monoclinic ZrO2 in P21/c, Au on Zr's site, charge +2, spin 1/2, about C1 symmetry, nucleus: O with 3 Zr at 2.07 to 2.13 Å, 2.66 Å from the atom with the most spin | PBEsol on HSE06 geometries | a$_{iso}$(¹⁷O) -6.54 MHz | uniaxial hyperfine constant b of the oxygen-17 nucleus (A∥ = a + 2b) -16.8 MHz | Voronoi spin population of the atom 0.108 electrons
HfO2 in Pca21, Ta on Hf's site, charge -1, spin 1, about C1 symmetry, nucleus: O with 3 Hf at 2.11 to 2.22 Å and 1 Ta at 2.19 Å, 2.19 Å from the atom with the most spin | PBEsol on HSE06 geometries (remark: the electron may be partly the host's own) | a$_{iso}$(¹⁷O) 0.86 MHz | uniaxial hyperfine constant b of the oxygen-17 nucleus (A∥ = a + 2b) 1.99 MHz | C$_Q$(¹⁷O) -1.72 MHz | Voronoi spin population of the atom 0.074 electrons
alpha-Al$_2$O$_3$ in R-3c, no. 167, Pt on the Al site, charge -2, spin 1/2, about C1 symmetry, nucleus: O with 3 Al at 1.78 to 1.88 Å, 2.54 Å from the atom with the most spin | PBEsol on HSE06 geometries (remark: this charge is never the stable one) | a$_{iso}$(¹⁷O) -32.0 MHz | uniaxial hyperfine constant b of the oxygen-17 nucleus (A∥ = a + 2b) -9.17 MHz | C$_Q$(¹⁷O) 2.17 MHz | Voronoi spin population of the atom 0.061 electrons
β-Ga$_2$O$_3$, N–Sn complex ($\mathrm{N_{O}}$–$\mathrm{Sn_{Ga}}$), charge +1, spin 1/2, on the Ga site with 6 O at a mean 2.00 Å and the O site with 3 Ga at a mean 1.87 Å, about Cs symmetry, nucleus: O with 3 Ga at 1.85 to 1.98 Å, 2.66 Å from the atom with the most spin | r2SCAN on HSE06 geometries (remark: in a test radical the isotropic part was over 25% off the all-electron value) | a$_{iso}$(¹⁷O) -26.7 MHz | uniaxial hyperfine constant b of the oxygen-17 nucleus (A∥ = a + 2b) -12.3 MHz